Computed values

crystal; symmetry; functional; result
RaBaCuScO3Te; P4/nmm; r2SCAN+rVV10; E_form -2.58 eV atom⁻¹
Zr2OsPd2Tl2 intermetallic; I4/mmm; r²SCAN; magnetic moment 0.00 μ_B/atom